Simulation summary

compound; case; method; remark; mean CN_eff(Ge); average Ge bond length [Å]; mean Bader charge qB of germanium [e]; mean Δ(bond vector) far from dopants [Å]
a free-standing (001) film of 6 cation layers cut from antipolar orthorhombic (Pbca) ZrO2; indexed on a 10.1 × 5.3 × 5.1 Å cell, bare, doped with 1 Ge for Zr per 53 Å² cell, dopants in the outermost cation layer; r2SCAN+rVV10; not checked against measurements; 3.9; 1.761; 2.43; 0.02